{"formula": "In-Ga-O in the amorphous phase (In:Ga at. ratio 2:1)", "case": "O atom (bonded to 3 In; 3.74 Å from the defect) at interstitial H (charge -1; as a hydroxyl; nearest metals Ga at 2.3 Å, In at 2.6 Å, Ga at 2.7 Å, In at 3.0 Å and Ga at 3.5 Å)", "xc": "LAK on r2SCAN geometries", "remark": "such values missed their lab check; a learned potential made the glass; it may ionize in a larger cell; metals trap two of the electrons, and in HSE06 such forms are almost never as stable as charge +1; includes a lasting rearrangement of the glass; the sign means little, as η is near 1", "quadrupole coupling C_Q of ¹⁷O [MHz]": -4.71}